Calculated properties

We ran PBEsol on HSE06 geometries on interstitial Cu in diamond cubic Si (Fd-3m) (charge 0, spin 1/2, about Td symmetry, nucleus: Si with 4 Si at 2.36 Å, 4.69 Å from the atom with the most spin, mean of 4 alike) (remark: probably depends on the cell's size) and found that its integrated spin magnetization in the atom's Voronoi volume is 0.005 electrons.
We ran r2SCAN on HSE06 geometries on a Ga vacancy paired with a B atom occupying a Ga lattice site (V(Ga)–B(Ga)) in gallium arsenide (charge 0, spin 3/2, about Cs symmetry, nucleus: As with 4 Ga at 2.45 to 2.47 Å, 7.27 Å from the atom with the most spin, mean of 2 alike) (remark: the ground state is unsure) and found that its integrated spin magnetization in the atom's Voronoi volume is 0.043 electrons.
When Ca on Si's site in 4H-SiC (P63mc) (4H polytype, charge -1, spin 1/2, on the quasi-cubic site of Si, about Cs symmetry, nucleus: C with 3 Si at 1.80 to 1.81 Å and 1 Ca at 2.23 Å, 3.76 Å from the atom with the most spin, mean of 2 alike) is calculated with r2SCAN on HSE06 geometries, the integrated spin magnetization in the atom's Voronoi volume is 0.047 electrons.
When a Sr atom occupying a Hf lattice site paired with a S atom occupying an O lattice site (Sr(Hf)–S(O)) in monoclinic hafnium oxide (P21/c, monoclinic) (charge +1, spin 1/2, on the O site with 3 Hf at a mean 2.08 Å, about C1 symmetry, nucleus: Hf with 7 O at 2.09 to 2.25 Å and 1 S at 2.57 Å, 2.57 Å from the atom with the most spin) is calculated with DD-PBE0 on HSE06 geometries (remark: this charge is never the stable one), the integrated spin magnetization in the atom's Voronoi volume is 0.002 electrons.
When H at an interstitial site paired with a Ti atom occupying a Hf lattice site (H(i)–Ti(Hf)) in ordered Hf0.5Zr0.5O2 (Pc, monoclinic) (polar orthorhombic phase, Hf and Zr in alternate (001) planes, charge 0, spin 1/2, about C1 symmetry, nucleus: Hf with 7 O at 2.02 to 2.26 Å, 3.99 Å from the atom with the most spin) is calculated with r2SCAN on HSE06 geometries, the integrated spin magnetization in the atom's Voronoi volume is 0.001 electrons.
We ran DD-PBE0 on HSE06 geometries on an Ir atom occupying a Zr lattice site (Ir(Zr)) in monoclinic zirconia (P21/c, monoclinic) (charge +1, spin 1, about C1 symmetry, nucleus: Zr with 7 O at 2.02 to 2.37 Å, 3.43 Å from the atom with the most spin) (remark: the ground state is unsure) and found that its integrated spin magnetization in the atom's Voronoi volume is 0.003 electrons.
When H at an interstitial site paired with a Si atom occupying a La lattice site (H(i)–Si(La)) in hexagonal lanthanum oxide (charge +1, spin 1/2, about C1 symmetry, nucleus: La with 7 O at 2.34 to 2.80 Å, 3.85 Å from the atom with the most spin) is calculated with DD-PBE0 on HSE06 geometries (remark: this charge is never the stable one; probably depends on the cell's size), the integrated spin magnetization in the atom's Voronoi volume is 0.005 electrons.